NiTbGe₃ in #65 | DFT-r2SCAN | resistivity times mean free path along worst axis 53.9 ×10⁻¹⁶ Ω m²
La₂GeBi in #63 | r²SCAN+rVV10 | resistivity times mean free path along worst axis 63.3 ×10⁻¹⁶ Ω m²
La2ScPt4Ge3 in P-4m2 | DFT-r2SCAN | resistivity times mean free path along worst axis 25.8 ×10⁻¹⁶ Ω m²
Ga₂ZnPt₄Fe in #123 | DFT-r2SCAN | resistivity times mean free path along worst axis 36.7 ×10⁻¹⁶ Ω m²
ZnZr₆Sc in #38 | DFT-r2SCAN | resistivity times mean free path along worst axis 24.4 ×10⁻¹⁶ Ω m²
Zr2RuIn in P2/m | DFT-r2SCAN | resistivity times mean free path along worst axis 23.3 ×10⁻¹⁶ Ω m²
AuYSb in #156 | r²SCAN+rVV10 | resistivity times mean free path along worst axis 21.0 ×10⁻¹⁶ Ω m²
IrRu₄Hf₅ in #123 | DFT-r2SCAN | resistivity times mean free path along worst axis 28.3 ×10⁻¹⁶ Ω m²
Ta₂Ti₂C₃ in #12 | DFT-r2SCAN | resistivity times mean free path along worst axis 26.9 ×10⁻¹⁶ Ω m²
Nb2FeSi2 in C2/m | DFT-r2SCAN | resistivity times mean free path along worst axis 36.3 ×10⁻¹⁶ Ω m²
Au₄Ag₃ in #139 | DFT-r2SCAN | resistivity times mean free path along worst axis 10.6 ×10⁻¹⁶ Ω m²
Nb2V4Ga3C3 in C2/c | DFT-r2SCAN | resistivity times mean free path along worst axis 37.0 ×10⁻¹⁶ Ω m²
Bi₂La₄SbAs in #10 | r²SCAN+rVV10 | resistivity times mean free path along worst axis 242 ×10⁻¹⁶ Ω m²
SbAs in #166 | r²SCAN+rVV10 | resistivity times mean free path along worst axis 103 ×10⁻¹⁶ Ω m²
YRh5P2 in Immm | DFT-r2SCAN | resistivity times mean free path along worst axis 17.2 ×10⁻¹⁶ Ω m²
RuTi₄Zr in #12 | DFT-r2SCAN | resistivity times mean free path along worst axis 23.6 ×10⁻¹⁶ Ω m²
NiCo₆Fe in #38 | DFT-r2SCAN | resistivity times mean free path along worst axis 9.75 ×10⁻¹⁶ Ω m² | spin polarisation of current 79 %
ZnWNbTi in #99 | DFT-r2SCAN | resistivity times mean free path along worst axis 15.1 ×10⁻¹⁶ Ω m²
ZnGa3Al in P-1 | DFT-r2SCAN | resistivity times mean free path along worst axis 10.9 ×10⁻¹⁶ Ω m²
Au₃CoY₄ in #123 | DFT-r2SCAN | resistivity times mean free path along worst axis 20.2 ×10⁻¹⁶ Ω m² | spin polarisation of current 23 %
GaZn₂LaGe in #129 | DFT-r2SCAN | resistivity times mean free path along worst axis 69.5 ×10⁻¹⁶ Ω m²
Sn₄Mg₃ScBa₂ in #115 | DFT-r2SCAN | resistivity times mean free path along worst axis 103 ×10⁻¹⁶ Ω m²
Sn₃Pt₁₂W in #123 | DFT-r2SCAN | resistivity times mean free path along worst axis 47.9 ×10⁻¹⁶ Ω m² | spin polarisation of current 26 %
AuPt₂Ge₄ in #166 | DFT-r2SCAN | resistivity times mean free path along worst axis 25.2 ×10⁻¹⁶ Ω m²